DFT results

vdW-DF gives a neutral missing Cu atom (v_Cu) (10-fold site) in Ca2LaCu4Ga2 (space group C2/m, No. 12) (27-atom supercell) an average DOS within approximately ±0.4 eV of the Fermi level of 0.617 states/eV per atom.